RPBE + dilute-defect thermodynamics run on Al3V (I4/mmm), 0.2 at.% excess V, D022 structure (remark: the same calculation in r2SCAN missed its lab check on diffusion in compounds) finished: Ea,eff for V_Al-mediated diffusion along [001] at 300 °C (formation + migration) = 2.42 eV
PBEsol + dilute-defect thermodynamics run on PtAl (P213), 0.2 at% Al above stoichiometry (remark: the same calculation in r2SCAN missed its lab check on diffusion in compounds) finished: effective activation energy for Al vacancy-mediated diffusion at 300 °C (formation + migration) = 4.06 eV, effective activation energy for Pt vacancy-mediated diffusion at 300 °C (formation + migration) = 2.79 eV, apparent diffusion activation energy at 300 °C, Al antisite–vacancy complex mechanism, formation plus migration = 2.79 eV, apparent diffusion activation energy at 300 °C, Pt antisite–vacancy complex mechanism, formation plus migration = 7.78 eV, Arrhenius activation energy of diffusion by Al interstitials at 300 °C, including defect formation and migration = 4.00 eV, Arrhenius activation energy of diffusion by Pt interstitials at 300 °C, including defect formation and migration = 6.19 eV
PBEsol + dilute-defect thermodynamics run on HfAl (Cmcm), 0.2 at% Hf above stoichiometry (remark: the same calculation in r2SCAN missed its lab check on diffusion in compounds) finished: Ea,eff for V_Al-mediated diffusion along [001] at 300 °C (formation + migration) = 2.52 eV, Ea,eff for V_Hf-mediated diffusion along [001] at 300 °C (formation + migration) = 5.19 eV, apparent c-axis diffusion activation energy at 300 °C, Hf antisite–vacancy complex mechanism, formation plus migration = 2.25 eV, effective activation energy of Al interstitial diffusion along the c axis at 300 °C (formation + migration) = 5.09 eV, effective activation energy of Hf interstitial diffusion along the c axis at 300 °C (formation + migration) = 4.39 eV
r2SCAN + dilute-defect thermodynamics run on Al8Mo3 (C2/m), 0.2 at.% excess Al, cell with β = 101° (remark: this method missed its lab check on diffusion in compounds) finished: Ea,eff for V_Al-mediated diffusion along [001] at 300 °C (formation + migration) = 3.86 eV, effective activation energy of Al interstitial diffusion along the c axis at 300 °C (formation + migration) = 4.74 eV
PBEsol + dilute-defect thermodynamics run on OsAl (Pm-3m), 0.2 at% Os above stoichiometry (remark: the same calculation in r2SCAN missed its lab check on diffusion in compounds) finished: effective activation energy for Al vacancy-mediated diffusion at 300 °C (formation + migration) = 4.73 eV, effective activation energy for Os vacancy-mediated diffusion at 300 °C (formation + migration) = 5.05 eV, apparent diffusion activation energy at 300 °C, Al antisite–vacancy complex mechanism, formation plus migration = 6.97 eV, Arrhenius activation energy of diffusion by Os interstitials at 300 °C, including defect formation and migration = 5.96 eV
RPBE + dilute-defect thermodynamics run on Al3Sc (Pm-3m), 0.2 at% Sc above stoichiometry (remark: the same calculation in r2SCAN missed its lab check on diffusion in compounds) finished: effective activation energy for Al vacancy-mediated diffusion at 300 °C (formation + migration) = 1.60 eV, apparent diffusion activation energy at 300 °C, Al antisite–vacancy complex mechanism, formation plus migration = 8.31 eV, apparent diffusion activation energy at 300 °C, Sc antisite–vacancy complex mechanism, formation plus migration = 1.67 eV, Arrhenius activation energy of diffusion by Sc interstitials at 300 °C, including defect formation and migration = 3.43 eV
RPBE + dilute-defect thermodynamics run on Zr3Al (Pm-3m), 0.2 at% Zr above stoichiometry (remark: the same calculation in r2SCAN missed its lab check on diffusion in compounds) finished: effective activation energy for Al vacancy-mediated diffusion at 300 °C (formation + migration) = 3.60 eV, effective activation energy for Zr vacancy-mediated diffusion at 300 °C (formation + migration) = 3.16 eV, apparent diffusion activation energy at 300 °C, Al antisite–vacancy complex mechanism, formation plus migration = 4.61 eV, Arrhenius activation energy of diffusion by Al interstitials at 300 °C, including defect formation and migration = 4.37 eV, Arrhenius activation energy of diffusion by Zr interstitials at 300 °C, including defect formation and migration = 4.56 eV
r2SCAN + dilute-defect thermodynamics run on Al3Zr (Pm-3m), 0.2 at% Al above stoichiometry (remark: this method missed its lab check on diffusion in compounds) finished: effective activation energy for Al vacancy-mediated diffusion at 300 °C (formation + migration) = 1.89 eV, effective activation energy for Zr vacancy-mediated diffusion at 300 °C (formation + migration) = 3.62 eV, apparent diffusion activation energy at 300 °C, Al antisite–vacancy complex mechanism, formation plus migration = 4.38 eV, apparent diffusion activation energy at 300 °C, Zr antisite–vacancy complex mechanism, formation plus migration = 3.89 eV, Arrhenius activation energy of diffusion by Al interstitials at 300 °C, including defect formation and migration = 3.20 eV, Arrhenius activation energy of diffusion by Zr interstitials at 300 °C, including defect formation and migration = 6.14 eV
PBEsol + dilute-defect thermodynamics run on Cu3Al (Pmmn), Cu-rich by 0.2 at.%, lattice parameter a smaller than b (remark: the same calculation in r2SCAN missed its lab check on diffusion in compounds) finished: effective Arrhenius activation energy at 300 °C for vacancy-mechanism diffusion along [010] via V_Al, vacancy formation included = 2.29 eV, effective Arrhenius activation energy at 300 °C for vacancy-mechanism diffusion along [010] via V_Cu, vacancy formation included = 1.97 eV, apparent b-axis diffusion activation energy at 300 °C, Cu antisite–vacancy complex mechanism, formation plus migration = 2.08 eV, sum of effective formation and migration energies for Cu interstitial diffusion along b at 300 °C = 3.18 eV
r2SCAN + dilute-defect thermodynamics run on RuAl (Pm-3m), 0.2 at% Al above stoichiometry (remark: this method missed its lab check on diffusion in compounds; uses lower magnetic states in which it wasn't relaxed) finished: effective activation energy for Al vacancy-mediated diffusion at 300 °C (formation + migration) = 5.69 eV, effective activation energy for Ru vacancy-mediated diffusion at 300 °C (formation + migration) = 3.12 eV, apparent diffusion activation energy at 300 °C, Al antisite–vacancy complex mechanism, formation plus migration = 3.22 eV, apparent diffusion activation energy at 300 °C, Ru antisite–vacancy complex mechanism, formation plus migration = 7.34 eV, Arrhenius activation energy of diffusion by Ru interstitials at 300 °C, including defect formation and migration = 5.82 eV
r2SCAN + dilute-defect thermodynamics run on Re2Al (I4/mmm), 0.2 at% Re above stoichiometry (remark: this method missed its lab check on diffusion in compounds) finished: total effective activation energy (vacancy formation plus migration) for diffusion perpendicular to the c axis by Al vacancies at 300 °C = 5.20 eV, Ea = E_f + Em for diffusion in the ab plane mediated by Al antisite-vacancy pairs at 300 °C, effective value = 7.44 eV, Ea = E_f + Em for diffusion in the ab plane mediated by Re antisite-vacancy pairs at 300 °C, effective value = 5.16 eV
RPBE + dilute-defect thermodynamics run on AuAl2 (Fm-3m), 0.2 at% Al above stoichiometry (remark: the same calculation in r2SCAN missed its lab check on diffusion in compounds) finished: effective activation energy for Al vacancy-mediated diffusion at 300 °C (formation + migration) = 2.50 eV, effective activation energy for Au vacancy-mediated diffusion at 300 °C (formation + migration) = 2.55 eV, apparent diffusion activation energy at 300 °C, Al antisite–vacancy complex mechanism, formation plus migration = 2.16 eV, apparent diffusion activation energy at 300 °C, Au antisite–vacancy complex mechanism, formation plus migration = 4.65 eV, Arrhenius activation energy of diffusion by Al interstitials at 300 °C, including defect formation and migration = 1.95 eV, Arrhenius activation energy of diffusion by Au interstitials at 300 °C, including defect formation and migration = 3.21 eV
PBEsol + dilute-defect thermodynamics run on CuAl (C2/m), off-stoichiometric, +0.2 at.% Al, cell angle beta = 125 deg (remark: the same calculation in r2SCAN missed its lab check on diffusion in compounds) finished: effective Arrhenius activation energy at 300 °C for vacancy-mechanism diffusion along [010] via V_Al, vacancy formation included = 2.00 eV, effective Arrhenius activation energy at 300 °C for vacancy-mechanism diffusion along [010] via V_Cu, vacancy formation included = 1.43 eV, sum of effective formation and migration energies for Al interstitial diffusion along b at 300 °C = 1.51 eV, sum of effective formation and migration energies for Cu interstitial diffusion along b at 300 °C = 2.16 eV
r2SCAN + dilute-defect thermodynamics run on Ni5Al3 (Cmmm), Ni-rich by 0.2 at.%, lattice parameter a smaller than b (remark: this method missed its lab check on diffusion in compounds) finished: Ea,eff for V_Al-mediated diffusion along [001] at 300 °C (formation + migration) = 2.69 eV, Ea,eff for V_Ni-mediated diffusion along [001] at 300 °C (formation + migration) = 3.17 eV, apparent c-axis diffusion activation energy at 300 °C, Al antisite–vacancy complex mechanism, formation plus migration = 4.05 eV, effective activation energy of Ni interstitial diffusion along the c axis at 300 °C (formation + migration) = 4.10 eV
r2SCAN + dilute-defect thermodynamics run on ZrAl (Cmcm), 0.2 at% Al above stoichiometry (remark: this method missed its lab check on diffusion in compounds) finished: effective diffusion activation energy along [100] at 300 °C, Al vacancy mechanism, sum of formation and migration energies = 5.05 eV, effective diffusion activation energy along [100] at 300 °C, Zr vacancy mechanism, sum of formation and migration energies = 3.97 eV, Arrhenius activation energy of Da for the Al antisite-vacancy pair at 300 °C, including defect formation and migration = 3.76 eV, Arrhenius activation energy of Da for the Zr antisite-vacancy pair at 300 °C, including defect formation and migration = 7.09 eV, Q_eff (E_f + Em) for diffusion via Al interstitials, ∥ a, 300 °C = 2.52 eV, Q_eff (E_f + Em) for diffusion via Zr interstitials, ∥ a, 300 °C = 5.52 eV
RPBE + dilute-defect thermodynamics run on Al3Ti (I4/mmm), off-stoichiometric, +0.2 at.% Al, Strukturbericht D0_22 (remark: the same calculation in r2SCAN missed its lab check on diffusion in compounds) finished: total effective activation energy (vacancy formation plus migration) for diffusion perpendicular to the c axis by Al vacancies at 300 °C = 3.21 eV, total effective activation energy (vacancy formation plus migration) for diffusion perpendicular to the c axis by Ti vacancies at 300 °C = 2.98 eV, Ea = E_f + Em for diffusion in the ab plane mediated by Al antisite-vacancy pairs at 300 °C, effective value = 3.30 eV, Ea = E_f + Em for diffusion in the ab plane mediated by Ti antisite-vacancy pairs at 300 °C, effective value = 5.86 eV, in-plane (⟂ c) effective diffusion activation energy at 300 °C, divacancy mechanism, including formation and migration terms = 3.76 eV, Ea,eff(Al_i, basal, 300 °C), formation + migration = 2.81 eV
PBEsol + dilute-defect thermodynamics run on Al3Ta (I4/mmm), off-stoichiometric, +0.2 at.% Ta, Strukturbericht D0_22 (remark: the same calculation in r2SCAN missed its lab check on diffusion in compounds) finished: Ea,eff for V_Al-mediated diffusion along [001] at 300 °C (formation + migration) = 2.53 eV, apparent c-axis diffusion activation energy at 300 °C, Al antisite–vacancy complex mechanism, formation plus migration = 10.97 eV, apparent c-axis diffusion activation energy at 300 °C, Ta antisite–vacancy complex mechanism, formation plus migration = 2.78 eV, effective activation energy of Al interstitial diffusion along the c axis at 300 °C (formation + migration) = 6.09 eV, effective activation energy of Ta interstitial diffusion along the c axis at 300 °C (formation + migration) = 6.56 eV
r2SCAN + dilute-defect thermodynamics run on CuAl2 (I4/mcm), 0.2 at.% excess Cu (remark: this method missed its lab check on diffusion in compounds) finished: total effective activation energy (vacancy formation plus migration) for diffusion perpendicular to the c axis by Al vacancies at 300 °C = 1.56 eV, total effective activation energy (vacancy formation plus migration) for diffusion perpendicular to the c axis by Cu vacancies at 300 °C = 2.69 eV, Ea = E_f + Em for diffusion in the ab plane mediated by Al antisite-vacancy pairs at 300 °C, effective value = 4.14 eV, Ea,eff(Al_i, basal, 300 °C), formation + migration = 2.63 eV, Ea,eff(Cu_i, basal, 300 °C), formation + migration = 2.11 eV
PBEsol + dilute-defect thermodynamics run on Al2Ti (Cmmm), Ti-rich by 0.2 at.%, lattice parameter a smaller than b (remark: the same calculation in r2SCAN missed its lab check on diffusion in compounds) finished: effective diffusion activation energy along [100] at 300 °C, Al vacancy mechanism, sum of formation and migration energies = 2.42 eV, effective diffusion activation energy along [100] at 300 °C, Ti vacancy mechanism, sum of formation and migration energies = 4.54 eV, Arrhenius activation energy of Da for the Al antisite-vacancy pair at 300 °C, including defect formation and migration = 6.57 eV, Arrhenius activation energy of Da for the Ti antisite-vacancy pair at 300 °C, including defect formation and migration = 2.48 eV, Q_eff (E_f + Em) for diffusion via Al interstitials, ∥ a, 300 °C = 4.34 eV
r2SCAN + dilute-defect thermodynamics run on Al5Mo (R-3c), 0.2 at% Mo above stoichiometry (remark: this method missed its lab check on diffusion in compounds) finished: total effective activation energy (vacancy formation plus migration) for diffusion perpendicular to the c axis by Al vacancies at 300 °C = 1.05 eV, Ea = E_f + Em for diffusion in the ab plane mediated by Mo antisite-vacancy pairs at 300 °C, effective value = 2.19 eV, Ea,eff(Al_i, basal, 300 °C), formation + migration = 5.34 eV
PBEsol + dilute-defect thermodynamics run on Al3Ni (Pnma), 0.2 at.% excess Al (remark: the same calculation in r2SCAN missed its lab check on diffusion in compounds) finished: Ea,eff for V_Al-mediated diffusion along [001] at 300 °C (formation + migration) = 2.28 eV, effective activation energy of Al interstitial diffusion along the c axis at 300 °C (formation + migration) = 2.38 eV, effective activation energy of Ni interstitial diffusion along the c axis at 300 °C (formation + migration) = 3.56 eV
PBEsol + dilute-defect thermodynamics run on ScAl (Pm-3m), 0.2 at% Sc above stoichiometry (remark: the same calculation in r2SCAN missed its lab check on diffusion in compounds) finished: effective activation energy for Al vacancy-mediated diffusion at 300 °C (formation + migration) = 2.61 eV, effective activation energy for Sc vacancy-mediated diffusion at 300 °C (formation + migration) = 2.84 eV, apparent diffusion activation energy at 300 °C, Al antisite–vacancy complex mechanism, formation plus migration = 4.60 eV, apparent diffusion activation energy at 300 °C, Sc antisite–vacancy complex mechanism, formation plus migration = 2.33 eV, Q_eff for diffusion via divacancies at 300 °C, E_f + Em = 3.08 eV, Arrhenius activation energy of diffusion by Al interstitials at 300 °C, including defect formation and migration = 4.64 eV
r2SCAN + dilute-defect thermodynamics run on Al5W (P6322), 0.2 at% Al above stoichiometry (remark: this method missed its lab check on diffusion in compounds) finished: Ea,eff for V_Al-mediated diffusion along [001] at 300 °C (formation + migration) = 2.57 eV, apparent c-axis diffusion activation energy at 300 °C, Al antisite–vacancy complex mechanism, formation plus migration = 5.24 eV, effective activation energy of Al interstitial diffusion along the c axis at 300 °C (formation + migration) = 4.69 eV
PBEsol + dilute-defect thermodynamics run on NiAl (Pm-3m), 0.2 at% Ni above stoichiometry (remark: the same calculation in r2SCAN missed its lab check on diffusion in compounds) finished: effective activation energy for Al vacancy-mediated diffusion at 300 °C (formation + migration) = 2.89 eV, effective activation energy for Ni vacancy-mediated diffusion at 300 °C (formation + migration) = 3.67 eV, apparent diffusion activation energy at 300 °C, Al antisite–vacancy complex mechanism, formation plus migration = 6.00 eV, apparent diffusion activation energy at 300 °C, Ni antisite–vacancy complex mechanism, formation plus migration = 2.85 eV, Arrhenius activation energy of diffusion by Ni interstitials at 300 °C, including defect formation and migration = 3.76 eV
PBEsol + dilute-defect thermodynamics run on PdAl (P213), 0.2 at% Al above stoichiometry (remark: the same calculation in r2SCAN missed its lab check on diffusion in compounds) finished: effective activation energy for Al vacancy-mediated diffusion at 300 °C (formation + migration) = 3.77 eV, effective activation energy for Pd vacancy-mediated diffusion at 300 °C (formation + migration) = 2.89 eV, apparent diffusion activation energy at 300 °C, Al antisite–vacancy complex mechanism, formation plus migration = 2.93 eV, apparent diffusion activation energy at 300 °C, Pd antisite–vacancy complex mechanism, formation plus migration = 6.83 eV, Q_eff for diffusion via divacancies at 300 °C, E_f + Em = 4.17 eV, Arrhenius activation energy of diffusion by Al interstitials at 300 °C, including defect formation and migration = 3.16 eV
PBEsol + dilute-defect thermodynamics run on Mo3Al (Pm-3n), 0.2 at% Mo above stoichiometry (remark: the same calculation in r2SCAN missed its lab check on diffusion in compounds) finished: effective activation energy for Al vacancy-mediated diffusion at 300 °C (formation + migration) = 6.21 eV, effective activation energy for Mo vacancy-mediated diffusion at 300 °C (formation + migration) = 5.14 eV, apparent diffusion activation energy at 300 °C, Al antisite–vacancy complex mechanism, formation plus migration = 8.89 eV, apparent diffusion activation energy at 300 °C, Mo antisite–vacancy complex mechanism, formation plus migration = 5.87 eV, Arrhenius activation energy of diffusion by Al interstitials at 300 °C, including defect formation and migration = 8.27 eV, Arrhenius activation energy of diffusion by Mo interstitials at 300 °C, including defect formation and migration = 7.60 eV
r2SCAN + dilute-defect thermodynamics run on Al3Y (P63/mmc), 0.2 at% Y above stoichiometry (remark: this method missed its lab check on diffusion in compounds) finished: total effective activation energy (vacancy formation plus migration) for diffusion perpendicular to the c axis by Al vacancies at 300 °C = 3.00 eV, Ea = E_f + Em for diffusion in the ab plane mediated by Al antisite-vacancy pairs at 300 °C, effective value = 11.62 eV, Ea = E_f + Em for diffusion in the ab plane mediated by Y antisite-vacancy pairs at 300 °C, effective value = 2.54 eV, Ea,eff(Al_i, basal, 300 °C), formation + migration = 4.21 eV